Relaxed structures from a DFT study of the reaction AlH3(N(CH3)3)* → AlH2(N(CH3)3)* + H* on Al-terminated Al3Ti(110) precovered with 7.1 Br per nm²

They can include metastable forms and reference structures, such as a clean host or a free molecule. Learned potentials proposed many of the starting structures, and made any amorphous part.

A slab (Al66Br10Ti18), relaxed in rev-vdW-DF2 with the first 48 atoms held:
94
Lattice="10.842 0 0 -2.7105 12.9145 0 0 0 27.5" pbc="T T F"
Al 1.355 2.152 6
Al 4.066 2.152 6
Al 6.776 2.152 6
Al 9.487 2.152 6
Al -1.355 6.457 6
Al 1.355 6.457 6
Al 4.066 6.457 6
Al 6.776 6.457 6
Al -1.355 10.762 6
Al 1.355 10.762 6
Al 4.066 10.762 6
Al 6.776 10.762 6
Al 0 0 7.355
Ti 2.711 0 7.355
Al 5.421 0 7.355
Ti 8.132 0 7.355
Ti 0 4.305 7.355
Al 2.71 4.305 7.355
Ti 5.421 4.305 7.355
Al 8.132 4.305 7.355
Al 0 8.61 7.355
Ti 2.711 8.61 7.355
Al 5.421 8.61 7.355
Ti 8.131 8.61 7.355
Al 1.355 2.152 8.71
Al 4.066 2.152 8.71
Al 6.776 2.152 8.71
Al 9.487 2.152 8.71
Al -1.355 6.457 8.71
Al 1.355 6.457 8.71
Al 4.066 6.457 8.71
Al 6.776 6.457 8.71
Al -1.355 10.762 8.71
Al 1.355 10.762 8.71
Al 4.066 10.762 8.71
Al 6.776 10.762 8.71
Ti 0 0 10.066
Al 2.711 0 10.066
Ti 5.421 0 10.066
Al 8.132 0 10.066
Al 0 4.305 10.066
Ti 2.71 4.305 10.066
Al 5.421 4.305 10.066
Ti 8.132 4.305 10.066
Ti 0 8.61 10.066
Al 2.711 8.61 10.066
Ti 5.421 8.61 10.066
Al 8.131 8.61 10.066
Al 4.05 2.117 11.396
Al 6.761 2.143 11.389
Al 9.465 2.141 11.384
Al 1.359 6.46 11.375
Al 4.081 6.471 11.403
Al 6.801 6.49 11.409
Al -1.355 10.763 11.396
Al 1.373 10.762 11.385
Al 4.064 10.769 11.427
Al 6.749 10.765 11.37
Al -1.353 6.475 11.529
Al 1.349 2.133 11.557
Ti 5.428 4.34 12.747
Ti 2.675 8.604 12.738
Ti 8.095 8.638 12.738
Ti 0.007 4.32 12.762
Al 2.748 4.314 12.835
Al 8.13 12.778 12.839
Ti 0.016 12.862 12.752
Ti 5.442 12.884 12.801
Al 5.436 0.003 12.922
Al 8.111 4.292 12.879
Al 5.381 8.571 12.881
Al -0.009 8.698 12.882
Al 6.854 2.134 14.042
Al 3.998 2.171 14.003
Al 9.768 2.189 13.961
Al 1.242 6.49 13.995
Al 6.633 6.395 14.117
Al 3.902 6.504 14.131
Al 6.785 10.685 14.067
Al 1.332 10.798 14.099
Al -1.365 10.754 14.175
Al 4.038 10.677 14.258
Al 1.285 3.462 14.901
Al 9.691 5.237 14.921
Br 8.511 7.566 15.223
Br 2.224 1.043 15.348
Br 8.593 1.009 15.766
Br 5.419 2.697 16.005
Br 5.743 10.281 16.238
Br 5.186 6.539 16.251
Br 2.33 11.185 16.286
Br -1.405 10.742 16.544
Br 1.988 4.335 16.929
Br 8.979 4.562 17.014
